DFT results

Q: What does RPBE//rev-vdW-DF2 give for CH3CH2CH* dissociation to CH3CH2C* + H* at the (111) surface of rhodium (remark: not checked against measurements)?
A: The reaction energy (each species adsorbed separately) is -0.69 eV.

Q: What does rev-vdW-DF2 give for CHNCC(ads) → CCNC(ads) + H(ads) on CoAl(110) with mixed Al/Co termination (remark: not checked against measurements)?
A: The reaction energy (each species adsorbed separately) is -0.19 eV.

Q: What does rev-vdW-DF2 give for the surface reaction CH3CH2OH* + Cl* ⟶ CH3CH2O* + HCl* on the Ir(111) slab (remark: not checked against measurements)?
A: The reaction energy (each species adsorbed separately) is 1.27 eV.

Q: What does r2SCAN+rVV10//rev-vdW-DF2 give for the elementary step *CHNH2 → *CNH2 + *H on the Si/Ti-terminated (131) facet of TiSi2 (C54 structure, a < b < c) (remark: not checked against measurements)?
A: The reaction energy (each species adsorbed separately) is 0.26 eV.